Simulation summary

rhombohedral F6PbRb2Sn (space group R3, No. 146), chlorine atom occupying a fluorine lattice site (next to 1 Sn), 1 out of 24 by DD-PBE0 -> theoretical widest gap near the Fermi level 6.060 eV, theoretical gap between filled and empty levels 6.060 eV
Ga4Al3P7 (space group R3) by rev-vdW-DF2 -> theoretical widest gap near the Fermi level 1.597 eV, theoretical gap between filled and empty levels 1.597 eV
MgAg2GaF7 (space group Imma) by DFT-HSE06 -> theoretical widest gap near the Fermi level 3.873 eV, theoretical gap between filled and empty levels 3.873 eV
ScSbSe$_2$Te (space group P1), Va$_{Sc}^{×}$ (next to 6 Se), 30-atom cell by r2SCAN+D3(BJ) -> theoretical widest gap near the Fermi level 0.654 eV, theoretical gap between filled and empty levels 0.000 eV
CdZnTe2 (space group C2) by DFT-HSE06 -> theoretical widest gap near the Fermi level 1.758 eV, theoretical gap between filled and empty levels 1.758 eV
As2S5 (space group C2/c), Se substituting for S (site 2 of 3), 5% Se by GW (G₀W₀@r2SCAN) -> theoretical widest gap near the Fermi level 2.311 eV, theoretical gap between filled and empty levels 2.311 eV; vs measured: undoped As2S5 (amorphous): optical gap 2.2 eV (optical absorption edge)
Sr3GeO5 (space group I4/mcm), In substituting for Ge, 1 in 4 by DFT-HSE06 -> theoretical widest gap near the Fermi level 3.712 eV, theoretical gap between filled and empty levels 0.000 eV, net spin moment of the cell 1 μB, largest spin moment on one atom 0.250 μB
tetragonal InAgS$_2$, Mo$_{In}$, 1 in 8 by M11 (remark: doubtful) -> theoretical widest gap near the Fermi level 4.807 eV, theoretical gap between filled and empty levels 4.807 eV; vs measured: undoped InAgS2 (chalcopyrite, I-42d): band gap 1.91 eV (300 K, direct, photoconductivity)